Computed values

PBEsol gives Al11Cu (C2/m) a volume of 15.8 Å^3/atom.